Compound & Space group & Case & Method & Result \\
\hline
AlClSe & Pnnm, no. 58 & gap: G0W0, wavelength: 589, thickness: 500 & an independent-particle absorption spectrum (r2SCAN+rVV10, shifted to G0W0's gap) & calculated height of the onset of absorption above the band gap 0.33 eV; refractive index at 589 nm 1.96; birefringence at 589 nm 0.089 \\
Cl5K2Mn & P4/mmm, no. 123 & - & r2SCANh & formation energy -1.84 eV/atom \\
ordered Ba0.5Sr0.5B2C2 & I422, no. 97 & - & DFT (r2SCAN) & formation energy -0.32 eV/atom \\
cubic double perovskite CrO6RuSr2 & - & double counting: following, kelvin: 600 & PBEsol+DMFT at 600 K & magnetic ions' share of the states at the poorer edge of the gap by DMFT, taken as 0 if there is no gap or a wide band sets it 32 % \\
CCl2Ta2 & P-3m1, no. 164 & - & r2SCAN+rVV10 & formation energy -1.14 eV/atom \\
Ta2OsIrSb2 & I-42d & - & DFT-PBE & density 13.52 g/cm³; energy above competing phases 131 meV/atom; cohesive energy 6.46 eV/atom; states at Fermi level 0.96 per eV per atom \\
Cl4O3S2 & P-1, no. 2 & - & r2SCAN+D4 & calculated band gap 2.94 eV \\
Co2(AsO4)F & I41/amd & - & DFT (r2SCAN) & magnetic moment 0.00 μB/atom \\